First-principles data

compound, space group, system, theory, formation energy [eV]
TaHfSSe₃, "P3m1, No. 156", "neutral S self-interstitial, pure-element reservoirs, 24-atom supercell", r2SCAN+D3(BJ), 0.90
Ta4Pt, I4/m, "neutral Ta-on-Pt antisite, 25-atom cell, Ta-rich", r2SCAN+rVV10+SOC, -0.26